Formula & Symmetry & Case & Method & Remark & Surface formation energy with respect to the bulk and H$_{2}$ molecules [J m-2] \\
\hline
SnSi$_{3}$ & Fmm2 & (0 1 0) facet, H-terminated 14.4 Å slab & PET-MAD-S 1.6 (machine-learned potential) & - & 0.387 \\
SnSi$_{5}$ & I$\bar{4}$m2 & (1 0 0) facet, H-terminated 5.9 Å slab & DFT (PBEsol) & - & 0.193 \\
SnSi$_{2}$ & I$\bar{4}$m2 & (1 0 0) facet, H-terminated 6.1 Å slab & DFT-LDA & doubtful: it includes the strain energy of another functional's geometry & 0.177 \\
α-Sn & Fd-3m & (110) surface, 4.7 Å film, hydrogen-capped & DFT (PBE) & - & 0.450 \\
Ge$_{2}$Si & C2/m & (1 0 0) facet, H-terminated 11.9 Å slab & DFT (PBE) & doubtful: it includes the strain energy of another functional's geometry & 0.268 \\
zinc blende SnC & - & (1 1 0) facet, H-terminated 9.0 Å slab & SevenNet-l3i5+D3(BJ) (machine-learned potential) & - & 0.077 \\
GeSi$_{3}$ & P2/m & (1 0 0) facet, H-terminated 19.2 Å slab & DFT (PBE) & - & 0.191 \\
SnGe$_{5}$ & Imm2 & (0 1 0) facet, H-terminated 12.4 Å slab & WC & doubtful: it includes the strain energy of another functional's geometry & 0.269 \\
Ge & - & (3 1 1) facet, H-terminated 7.0 Å slab & DFT (PBEsol) & - & 0.511 \\
Sn$_{2}$GeSi & R3m & (11$\bar{2}$0) facet, H-terminated 8.7 Å slab & DFT (PBEsol) & doubtful: it includes the strain energy of another functional's geometry & 0.358 \\
Si$_{3}$Ge$_{2}$Sn & P3m1 & (11$\bar{2}$0) facet, H-terminated 8.0 Å slab & DFT (PBEsol) & - & 0.176 \\
4H-SiC & - & (10$\bar{1}$0) facet, H-terminated 5.3 Å slab & RPBE+D3 & doubtful: it includes the strain energy of another functional's geometry & 0.193 \\